crystal, space group, method, net magnetization [μB/atom]
Cu1 Se1 Tl1, #62, r2SCAN+rVV10, 0.00
Cl1 H2 O2 Tl3, #8, vdW-DF-cx, 0.00
C1 Na1 O2 Zr2, #164, DFT (PBEsol), 0.00
Br1 Ca1 Si1, #187, r2SCAN+rVV10, 0.00
Ba3 Bi1 In5 Sr2, #187, r2SCAN meta-GGA, 0.00
lead chloride iodide, #62, rev-vdW-DF2, 0.00
beryllium diphosphide, #141, r2SCAN meta-GGA, 0.00
Cu1 S2 Zr1, #156, r2SCAN meta-GGA, 0.00